Computed values

Crystal  System  Theory  Remark  Core-level Zn 2p3/2 binding energy (from the vacuum level of the adsorbate-free surface, calibrated to one measured line) [eV]
wurtzite ZnO(10-10) fluorinated to 11.9 F/nm²  surface Zn atom (bonded to O and 2 F, and to 2 F of the adsorbate; 2.7 Å below the adsorbate-free surface's top heavy atom) beside reacted WF6 (split into F5W (on O and Zn) and F (on Zn)), coverage = 0.75/nm2  HSE06 ΔSCF on r2SCAN+rVV10 geometries  its lab check passed, but had no case like this; the surface is metastable, as it has a lower form; its calibration, in a metal, may not carry over; other products may be lower  1029.37